First-principles data

[GGA-PBE] CuLiS (F-43m, #216): computed band gap = 0.85 eV; vs lab value: CuLiS (phase not stated): optical gap = 2.0 eV (indirect transition assumed, sputtered film, optical transmission and reflection)
[LDA] ordered In0.5Ga0.5S (P-3m1, #164), biaxially strained by +1.5% in the (0001) plane, cell otherwise fixed: computed band gap = 0.54 eV
[PET-MAD-S 1.6+D3(BJ) (machine-learned potential)] ordered InP0.75Sb0.25 (Amm2, #38): frequency of the lowest Γ-point optical mode (negative values denote imaginary frequencies) = 37.66 1/cm
[r²SCAN] HfSi4Ti2V (Pmm2, #25): lattice parameter a = 3.568 Å, lattice constant b = 7.410 Å, c-axis length = 4.590 Å, theoretical density = 5.986 g/cm^3, mean distance to the closest neighbouring atom = 2.558 Å, min. Ti–1NN distance = 2.511 Å
[PET-OMAD-S (machine-learned potential)] C4PbSi3 (P-43m, #215): modulus of rigidity (Hill average) = 98.39 GPa, VRH Young's modulus = 249.5 GPa, max. Γ phonon freq. (computed cell) = 738.9 1/cm, energy difference ΔE with respect to the Amm2 ordered configuration = -27.47 meV atom⁻¹
[GGA-PBEsol] EuAgBi (P63/mmc): magnetic moment per atom = 2.32 μB/atom
[vdW-DF-C09] AsIW (Pm, #6): volume per atom = 22.8 Å³ per atom
[r²SCAN] spinel cobalt orthosilicate, biaxially strained by +2.4% in the (110) plane, cell otherwise fixed: computed band gap = 0.00 eV
[GGA-PBE] ordered Ge0.5Si0.5O2 (P-421m, #113), using the SnSiO4 cell parameters (remark: doubtful): ⟨ε∞⟩ = 4.896, directionally averaged long-wavelength refractive index = 2.213
[MACE-MPA-0 (machine-learned potential)] BaEuO6Ti2 (P4/mmm, #123): K0 = 175 GPa
[GGA-PBE] CsCl-type CoFe: magnetic moment per atom = 2.27 μB/atom; vs lab value: saturation moment per atom = 2.35 μB (CuZn type, 0 K, ordered state)
[vdW-DF] Li2MoO6Ti (P4/mmm, #123), at a pressure of 5 GPa (remark: doubtful): near-Fermi-level density of states (DOS, window half-width ≈ 0.2 eV) = 0.085 states/eV per atom
[GGA-PBE] CoFeMnPt (Amm2, #38): volume per atom = 13.4 Å³ per atom
[GGA-PBE] NbSSe3W, two-dimensional (2D) nanosheet: near-Fermi-level density of states (DOS, window half-width ≈ 0.2 eV) = 0.656 states/eV per atom
[SevenNet-l3i5 (machine-learned potential)] O6Pb2ScTa (P4/mmm, #123), P4/mmm before relaxation: volume per atom = 13.8 Å³ per atom
[MACE-MPA-0 (machine-learned potential)] NNbTa (Cm, #8), biaxially strained by -0.8% in the (001) plane: E_strain = 1.993 meV atom⁻¹, average in-plane stress (σxx + σyy)/2 (tensile > 0) = -2.922 GPa